The (110) surface of Zr5Zn (space group P4/mmm) (6.7 Å film) was studied in hybrid DFT (HSE06), where its N(E) within ~0.2 eV of E_F equals 1.144 states/eV per atom.
Within DFT-PBEsol, a neutral vacancy on the Y sublattice in LaYRh4Si4 (space group P4/mmm) (pure-element reservoirs, 40-atom supercell) is found to have an E_form of 4.59 eV.
A Pt atom occupying an In lattice site (6-fold site) in In3Se4 (space group R-3m) (substitution level 1/12) was studied in DFT (LDA), where its N(E) within ~0.4 eV of E_F equals 0.157 states/eV per atom.
Within hybrid DFT (HSE06), a (110) slab of HfTi4N5 (space group I4/mmm) (6.4 Å thick) is found to have a theoretical E_gap of 0.00 eV.
The (010) surface of Pd3Te2 (space group Ibam) (21.9 Å film) was studied in r2SCAN+SOC, where its workfunction equals 4.69 eV.
Within hybrid DFT (HSE06), Ti4CoAl3 (space group Cm) is found to have a N(E) within ~0.2 eV of E_F of 0.534 states/eV per atom.
Within r2SCAN-L, CrRh3 (space group P6_3/mmc) (remark: doubtful: it includes the strain energy of another functional's geometry) is found to have a heat of formation of -0.09 eV per atom.
Within AM05, a Cr atom occupying a Si lattice site in Ni3Si (space group Pm-3m) (substitution level 1/8) is found to have a N(E) within ~0.4 eV of E_F of 0.751 states/eV per atom, a spin polarization near E_F of 15.44 %, a net spin magnetization integrated over the cell of 1.499 μ_B and a largest local magnetic moment (spin contribution) of 1.390 μ_B.
A (11-20) slab of HfTi2SiC4 (space group P3m1) (5.0 Å thick) was studied in hybrid DFT (HSE06), where its theoretical direct band gap equals 1.214 eV.
A Ni atom occupying an Au lattice site in AuCu2SbS4 (space group I-42m) (substitution level 1/4) was studied in DFT (r2SCAN), where its energy of substitution equals -0.73 eV.
The (110) surface of Rb2TeSe2 (space group Cmc21) (19.0 Å film) was studied in MS0 (remark: doubtful: it includes the strain energy of another functional's geometry), where its E_surf equals 0.18 J m⁻².
A Zr atom occupying a Hf lattice site (site 2 of 3) in Hf3TaN4 (space group Pmm2) (substitution level 1/12) was studied in hybrid DFT (HSE06), where its N(E) within ~0.4 eV of E_F equals 0.265 states/eV per atom.
Pb3SnSe2Te2 (space group Cm) was studied in hybrid DFT (HSE06), where its volume equals 31.5 Å³/atom.
Within r2SCAN+rVV10, a (010) slab of HfZr2Rh2NiAl3 (space group Amm2) (6.1 Å thick) is found to have an E_surf of 2.36 J m⁻².
Sc6AsS5 (space group C2/m) was studied in DFT (LDA), where its N(E) within ~0.4 eV of E_F equals 0.446 states/eV per atom.
Within DFT-PBEsol, La2Rh2Au (space group P4/mbm) is found to have a N(E) within ~0.4 eV of E_F of 0.614 states/eV per atom.
Within DFT-PBEsol, a neutral vacancy on the Pb sublattice in PbOsO3 (space group I4_1/amd) (40-atom supercell) is found to have a N(E) within ~0.4 eV of E_F of 0.556 states/eV per atom.
Within SCAN+rVV10, TaNbV2Ni12 (space group Fmm2) is found to have a theoretical E_gap of 0.00 eV.
Within N12, a neutral Ru self-interstitial in K2RuF2Cl4 (space group C2/m) (36-atom supercell) (remark: doubtful: the moment doesn't fit the electron count, so bands are partly filled on this k-mesh) is found to have a net spin magnetization integrated over the cell of 7.333 μ_B and a largest local magnetic moment (spin contribution) of 1.373 μ_B.
MgAu5Al2 (space group Cmmm) was studied in LAK (remark: doubtful: it includes the strain energy of another functional's geometry), where its energy of mixing ΔE_mix (reference states: Mg3Al and Au3Al, both in space group I4/mmm) equals -174.0 meV atom⁻¹.
A neutral vacancy on the Zn sublattice (next to 4 S) in Mg2Zn4S5Te (space group P3) (36-atom supercell) was studied in hybrid DFT (HSE06), where its theoretical max. energy gap near E_F equals 3.341 eV and its theoretical E_gap (HOMO-LUMO) equals 0.000 eV.
Within DFT (r2SCAN), a (11-20) slab of Ir3Zn (space group P-6m2) (8.2 Å thick) is found to have a workfunction of 4.76 eV.
A (10-10) slab of AgSnCl3 (space group R-3) (4.1 Å thick) was studied in DFT-PBEsol, where its valence band maximum below the vacuum level equals 6.17 eV.
A (100) slab of LuVO3 perovskite (8.3 Å thick) was studied in DFT-PBEsol, where its N(E) within ~0.2 eV of E_F equals 0.524 states/eV per atom and its spin polarization near E_F equals 99.99 %.
A (11-20)-oriented film of IrRhZn4Si2 (~8 Å thick, outermost Ir replaced by Ru) was studied in HISS, where its N(E) within ~0.2 eV of E_F equals 0.407 states/eV per atom.
Within DFT (r2SCAN), an As atom occupying a S lattice site in stannite Ag2CdSnS4 (substitution level 1/16) is found to have a length of lattice vector a of 5.738 Å, a lattice parameter c of 11.99 Å, an average distance from the dopant site to its 4 nearest neighbors of 2.564 Å and a ΔV/V (per-atom volumes) of 0.397 %.
A (110) slab of TiRuRhZn (space group F-43m) (8.5 Å thick) was studied in r2SCAN+SOC, where its E_surf equals 2.17 J m⁻².
Within MACE-MPA-0 (machine-learned potential), a Cr atom occupying an Ag lattice site (site 2 of 2) in Ag3PSe4 (space group Pmn2_1) (substitution level 1/12) is found to have an energy of substitution of 0.26 eV.
Be2Cd5GaSe8 (space group P1) (small pair separation) was studied in BEEF-vdW (remark: doubtful: it includes the strain energy of another functional's geometry), where its pair association energy (negative favors association) equals -0.427 eV.
Within DFT-PBEsol, a (110) slab of ZnGaBi (space group F-43m) (18.6 Å thick) is found to have a workfunction of 4.22 eV.
The (10-10) surface of Ti4Ru (space group R-3m) (7.7 Å film) was studied in DFT-PBEsol, where its E_surf equals 2.45 J m⁻².
A (10-10)-oriented film of Hf6AgSb2 (≈13-Å-thick layer, indices in the ordered crystal's lattice basis) was studied in SCAN+rVV10, where its workfunction equals 4.15 eV.